Simulation summary

PBE+D3(BJ) gives a sheet of MoSSe (P6₃mc) (4-layer) (remark: doubtful) an electron affinity of 3.6 eV.